Calculated properties

| Crystal | Case | Theory | Remark | Result |
|---|---|---|---|---|
| H-terminated Si₀.₅Ge₀.₅(100)-(2×1) with one H per dimer atom | etch step (*Ge)(*Si)GeF2 + HF(g) → (*Si)GeF3 + *GeH (HF breaking the Ge-Ge back bond; once the site has reacted with 1 HF), Ge with initial-state bonds to F at 1.75 and 1.77 Å, to Si at 2.39 Å and to Ge at 2.43 Å, 2.43 Å bond cleaving, in a 1.22 nm² cell | r2SCAN+rVV10 | this method missed its lab check on barriers; one random arrangement of the alloy | activation barrier (from the adsorbed state) 1.92 eV; transition-state energy (relative to the separated reactants) 1.44 eV; reverse barrier 1.51 eV |
| bare β-Ga2O3(010) | O atom (in OH; bonded to H, and to 2 Ga of the surface) of the adsorbed product of the step H2O → OH* + H* (H2O dissociates at a bond to H), coverage 0.73 per nm² | r2SCAN ΔSCF on r2SCAN+rVV10 geometries | not checked against measurements; the surface is metastable, as it has a lower form; the product may have lower forms | core-level O 1s binding-energy shift (relative to O bonded to 2 H in gaseous H2O) -1.60 eV; initial-state part of the O 1s shift (relative to O bonded to 2 H in gaseous H2O) 1.62 eV; final-state (screening) part of the O 1s shift (relative to O bonded to 2 H in gaseous H2O) -3.22 eV |